| Crystal | Case | Functional | Remark | Result |
|---|---|---|---|---|
| V_O defect in amorphous In-Ga-Zn oxide, In/Ga/Zn = 1/3/6 | independent structural model 2 with 154 atoms | HSE06 + transition-state theory with r²SCAN prefactors | a learned potential made the glass; not checked against measurements; corrected for the glass's own relaxation | Arrhenius E_a of defect diffusivity D, charge +2, 100–400 °C 1.82 eV; log₁₀(D₀ / cm² s⁻¹) for charge state +2, 100–400 °C -0.7 |
| V_O defect in amorphous In-Ga-Zn oxide, In/Ga/Zn = 1/3/2 | independent structural model 6 with 168 atoms | DD-PBE0 + transition-state theory with r²SCAN prefactors | a learned potential made the glass; not checked against measurements | Arrhenius E_a of defect diffusivity D, charge +2, 100–400 °C 1.75 eV; log₁₀(D₀ / cm² s⁻¹) for charge state +2, 100–400 °C -2.8 |
| interstitial H in amorphous InGaZnO4 of low density (5.53 g/cm³) | 168-atom sample no. 1 | HSE06 + transition-state theory with r²SCAN prefactors | a learned potential made the glass; the activation energy is too high, to judge by measurements | Arrhenius E_a of defect diffusivity D, charge +1, 100–400 °C 1.15 eV; log₁₀(D₀ / cm² s⁻¹) for charge state +1, 100–400 °C -1.0 |
| interstitial H in amorphous In-Ga-Zn-O with an In:Ga:Zn atomic ratio of 3:1:1 | independent structural model 8 with 168 atoms | r²SCAN + transition-state theory | a learned potential made the glass; the activation energy is too high, to judge by measurements | Arrhenius E_a of defect diffusivity D, charge +1, 100–400 °C 1.46 eV; log₁₀(D₀ / cm² s⁻¹) for charge state +1, 100–400 °C -0.4 |
| interstitial hydrogen in amorphous gallium zinc oxide (Ga:Zn = 1:2) | averaged across samples | HSE06 + transition-state theory with r²SCAN prefactors | a learned potential made the glass; the activation energy is too high, to judge by measurements | Arrhenius E_a of defect diffusivity D, charge +1, 100–400 °C 1.34 eV |
| oxygen vacancy in amorphous indium–zinc oxide (In:Zn atomic ratio 1:5) | independent structural model 2 with 150 atoms | r²SCAN + transition-state theory | a learned potential made the glass; not checked against measurements; a lower path may be missing | Arrhenius E_a of defect diffusivity D, charge +2, 100–400 °C 1.69 eV; log₁₀(D₀ / cm² s⁻¹) for charge state +2, 100–400 °C -0.4 |
| V_O in a-In2O3 | independent structural model 1 with 180 atoms | r²SCAN + transition-state theory | a learned potential made the glass; not checked against measurements; the highest saddle's energy is only estimated; corrected for the glass's own relaxation; a lower path may be missing | Arrhenius E_a of defect diffusivity D, charge +2, 100–400 °C 0.74 eV; log₁₀(D₀ / cm² s⁻¹) for charge state +2, 100–400 °C -2.3 |
| interstitial H in amorphous In-Ga-Zn-O with an In:Ga:Zn atomic ratio of 2:1:1 | independent structural model 5 with 171 atoms | DD-PBE0 + transition-state theory with r²SCAN prefactors | a learned potential made the glass; the activation energy is too high, to judge by measurements | Arrhenius E_a of defect diffusivity D, charge +1, 100–400 °C 1.57 eV; log₁₀(D₀ / cm² s⁻¹) for charge state +1, 100–400 °C -1.3 |
| V_O defect in amorphous In-Ga-Zn oxide, In/Ga/Zn = 5/1/3 | averaged across samples | DD-PBE0 + transition-state theory with r²SCAN prefactors | a learned potential made the glass; not checked against measurements | Arrhenius E_a of defect diffusivity D, charge +2, 100–400 °C 1.40 eV |
| an O vacancy in amorphous In-Ga-Zn oxide (In:Ga:Zn = 2:1:3) | 162-atom sample no. 7 | DD-PBE0 + transition-state theory with r²SCAN prefactors | a learned potential made the glass; not checked against measurements | Arrhenius E_a of defect diffusivity D, charge +2, 100–400 °C 1.43 eV; log₁₀(D₀ / cm² s⁻¹) for charge state +2, 100–400 °C -1.0 |
| interstitial H in amorphous In-Ga-Zn-O with an In:Ga:Zn atomic ratio of 2:1:2 | independent structural model 7 with 161 atoms | HSE06 + transition-state theory with r²SCAN prefactors | a learned potential made the glass; the activation energy is too high, to judge by measurements | Arrhenius E_a of defect diffusivity D, charge +1, 100–400 °C 1.39 eV; log₁₀(D₀ / cm² s⁻¹) for charge state +1, 100–400 °C -0.7 |
| V_O defect in amorphous In-Ga-Zn oxide, In/Ga/Zn = 1/1/4 | independent structural model 6 with 156 atoms | HSE06 + transition-state theory with r²SCAN prefactors | a learned potential made the glass; not checked against measurements; corrected for the glass's own relaxation | Arrhenius E_a of defect diffusivity D, charge +2, 100–400 °C 1.72 eV; log₁₀(D₀ / cm² s⁻¹) for charge state +2, 100–400 °C -1.6 |
| an O vacancy in amorphous In-Ga-Zn oxide (In:Ga:Zn = 4:1:1) | 174-atom sample no. 7 | HISS + transition-state theory with r²SCAN prefactors | a learned potential made the glass; not checked against measurements | Arrhenius E_a of defect diffusivity D, charge +2, 100–400 °C 1.70 eV; log₁₀(D₀ / cm² s⁻¹) for charge state +2, 100–400 °C -1.7 |
| V_O defect in amorphous In-Ga-Zn oxide, In/Ga/Zn = 5/1/6 | independent structural model 1 with 162 atoms | r²SCAN + transition-state theory | a learned potential made the glass; not checked against measurements; the highest saddle's energy is only estimated | Arrhenius E_a of defect diffusivity D, charge +2, 100–400 °C 0.95 eV; log₁₀(D₀ / cm² s⁻¹) for charge state +2, 100–400 °C -3.3 |
| oxygen vacancy in amorphous indium–gallium oxide (In:Ga atomic ratio 1:2) | independent structural model 4 with 180 atoms | HSE06 + transition-state theory with r²SCAN prefactors | a learned potential made the glass; not checked against measurements; corrected for the glass's own relaxation | Arrhenius E_a of defect diffusivity D, charge +2, 100–400 °C 1.21 eV; log₁₀(D₀ / cm² s⁻¹) for charge state +2, 100–400 °C -1.6 |
| V_O in a-Ga2O3 | independent structural model 2 with 180 atoms | HISS + transition-state theory with r²SCAN prefactors | a learned potential made the glass; not checked against measurements | Arrhenius E_a of defect diffusivity D, charge +2, 100–400 °C 1.81 eV; log₁₀(D₀ / cm² s⁻¹) for charge state +2, 100–400 °C -2.1 |